Computed values

[HSE06 on r2SCAN+rVV10 geometries] Pca2_1 HfO2 (011) slab in vacuum (8 cation layers), polar axis c, with 1 × (O replaced by NH) on each face per 37 Å² cell (remark: not checked against measurements): parent bulk phase energy with the monoclinic (P21/c) bulk set to zero = 72.4 meV per cation
[LDA on r2SCAN+rVV10 geometries] free-standing (001) slab of nonpolar orthorhombic (Pbcn) ZrO2 with 2 cation layers, indexed on a 5.0 × 5.6 × 5.2 Å cell, bare (remark: not checked against measurements): parent bulk phase energy with the monoclinic (P21/c) bulk set to zero = 198.1 meV per cation
[HSE06 on r2SCAN+rVV10 geometries] a free-standing (110) film of 6 cation layers cut from tetragonal (P42/nmc) Hf0.5Zr0.5O2, indexed on a 3.6 × 3.6 × 5.2 Å cell, Hf and Zr in alternate planes, with 1 × (O replaced by 2 Cl) on each face per 26 Å² cell (remark: not checked against measurements): parent bulk phase energy with the monoclinic (P21/c) bulk set to zero = 124.8 meV per cation